HSE06 hybrid DFT predicts that the (31-1) Sr2PdIrO6 surface in #12 (O-terminated, with O, O and Sr2PdIr beneath, from the bulk band edges) has an ionization potential of 6.22 eV.

HSE06 hybrid DFT gives the (100) KBiP2S6 surface in #4 (S-terminated, with S beneath, from the bulk band edges) an ionization potential of 6.71 eV.

HSE06 hybrid DFT predicts that the (010) surface of La2Mo3O12 in C2/c (ending in 2 O over 4 O, from the bulk band edges) has an ionization potential of 8.84 eV.

HSE06 hybrid DFT gives the (01-12) Tl2Nb6VCl18 surface in #148 (Tl-terminated, with Cl beneath, from the bulk band edges) an ionization potential of 4.70 eV.

HSE06 hybrid DFT gives the (101) Cu2MgSiTe4 surface in #121 (terminated by a half-occupied layer of Mg, with Te beneath, from the bulk band edges) an ionization potential of 5.60 eV.

r2SCAN+rVV10 gives the (010) SrLaBi2S6 surface in #14 (S-terminated, with S (out of BiS), Bi (out of BiS) and S beneath, from the bulk band edges) an ionization potential of 4.90 eV.

HSE06 hybrid DFT predicts that the (10-11) CaGa2As2 surface in #166 (terminated by a half-occupied layer of Ca, with As beneath, from the bulk band edges) has an ionization potential of 2.68 eV.

r2SCAN+rVV10 predicts that the (001) IOF3 surface in #19 (F-terminated, with F and I beneath, from the bulk band edges) has an ionization potential of 8.98 eV.